DFT results

According to DFT-LDA, the Ruddlesden-Popper phase Sr3Ti2O7 ((001)-oriented film under -0.5% biaxial strain, space group I4/mmm, axes of the ideal Ruddlesden-Popper cell with a ≤ b) (remark: the same calculation in PBEsol on the r2SCAN+rVV10 structure missed its lab check) has an electronic contribution to the permittivity along a of 5.57, an ion-clamped dielectric constant along b of 5.57 and a high-frequency relative permittivity parallel to the c axis of 5.27. At the PBEsol on r2SCAN+rVV10 geometries level, rocksalt MgO with 4 Mg replaced by Be in a supercell of 16 formula units (one quasi-random cell, (001) film clamped to the lattice of VN, space group P1, pseudocubic axes a ≤ b) (remark: this method missed its lab check) shows an electronic contribution to the permittivity along a of 3.15, an ion-clamped dielectric constant along b of 3.16 and a high-frequency relative permittivity parallel to the c axis of 3.18.